Calculated properties

r2SCAN gives an O atom (bonded to 1 In and 2 Zn; 2.92 Å from the defect) at interstitial H (charge -1; as H on metal; nearest metals Ga at 1.6 Å, In at 2.2 Å, Zn at 3.5 Å, Zn at 3.8 Å and In at 4.0 Å) in amorphous InGaZnO4 of low density (4.75 g/cm³) (remark: such values missed their lab check; a learned potential made the glass; usually not the lowest form at this charge) a ¹⁷O QCC (C_Q) of 3.01 MHz and a quadrupole asymmetry parameter η of 0.71.